First-principles data

layered hexagonal phase of AlN containing zinc at 4.17% and titanium at 4.17% of the cation sites, constrained to stay flat, σ = 0, single SQS configuration, Al₄₄Zn₂Ti₂N₄₈ by DFT (PBEsol) (remark: not checked against measurements) → lattice parameter a 3.312 Å, lattice constant c 4.170 Å